180° ferroelectric domain wall parallel to (010) in the polar orthorhombic (Pca2_1) phase of Hf0.5Zr0.5O2, with the tetragonal pattern reversed and the polar layers in register, which is locally Pbca, cations ordered in planes that alternate along c, at -1% biaxial strain across the polar axis / DFT (PBEsol) (remark: not checked against measurements) / domain-wall energy -41.8 mJ/m² / Eb for moving the whole wall by one step via oxygen crossing the cation plane 197.9 mJ/m² / change in polarization across the wall, with oxygen crossing the cation plane 132.8 μC/cm2
the gas-phase dissociative electron attachment e⁻ + As(OMe)3 → As(OMe)2 + OCH3⁻ / ωB97M-V//ωB97X-D3(BJ) (remark: not checked against measurements) / thermochemical threshold at 0 K 1.80 eV
free-standing (101) slab of tetragonal (P42/nmc) Hf0.5Zr0.5O2 with 5 cation layers, indexed on a 3.6 × 3.6 × 5.2 Å cell, Hf and Zr in alternate planes, bare / one-shot HSE06 on r2SCAN+rVV10 orbitals and geometries (remark: this method missed its lab check; the k-mesh can miss a band edge) / ionisation energy from the bulk band edge (mean of both faces) 8.34 eV
CuAl2 in I4/mcm, C diffusing interstitially / PBEsol on rescaled r2SCAN geometries (remark: not checked against measurements) / [001] migration barrier ΔE_mig without zero-point vibrational energy (ZPVE) 0.73 eV / diffusion barrier along [001] with r2SCAN zero-point correction 0.69 eV
amorphous In-Ga-Zn-O (In:Ga:Zn = 2:1:2), O atom (bonded to 2 In and 1 Ga; to 2 In, 1 Ga and 1 Zn without the defect; 2.61 Å from the defect) at an O vacancy (charge 0; the missing O was bonded to 1 In, 1 Ga and 1 Zn; nearest metals Zn at 1.7 Å, In at 1.8 Å, Ga at 2.4 Å, Zn at 2.9 Å and In at 3.2 Å) / DFT (r2SCAN) (remark: not checked against measurements; a learned potential made the glass; with the core hole its sign may differ) / ΔEB(O 1s, initial state) with respect to the pristine-film O average -0.03 eV / ΔEB(O 1s, initial state) with respect to the same site in the defect-free cell 0.36 eV
polar Pca2₁ HfO2 containing Mg on 6.25% of cation sites together with compensating O-site vacancies on 3.12% of O sites, (111) film at 0% biaxial strain, one quasi-random Hf30Mg2O62 cell, single domain, axis 1 the long one and 3 along the polarization as counted from fluorite / DFT (LDA) (remark: not checked against measurements) / elastic tensor component C44 80 GPa / elastic tensor component C55 86 GPa / elastic tensor component C66 113 GPa
SiC in P6_3mc, 4H polytype, in shear on (11-22) along [-1-123], other stresses relaxed / RPBE / shear stress (true) at 1.4% applied shear strain 2.37 GPa / shear stress (true) at 3.5% applied shear strain 5.81 GPa / shear stress (true) at 7% applied shear strain 11.2 GPa / shear stress (true) at 10.5% applied shear strain 16.0 GPa / shear stress (true) at 14% applied shear strain 20.3 GPa / shear stress (true) at 17.5% applied shear strain 23.9 GPa
monoclinic HfO2 in P21/c, interstitial B, net spin 1 μB at charge +2 and 0 μB at charge +1, in a metastable form at charge +1 / HISS + one-dimensional multiphonon theory with HSE06 coupling (remark: one charge is never the lowest (negative U); other routes probably dominate; near or past the s-wave limit, so it only shows fast capture; such values missed their lab check badly, and real capture can be far faster) / direct nonradiative multiphonon electron capture cross section at T = 300 K, initial charge state +2 9.3e-15 cm²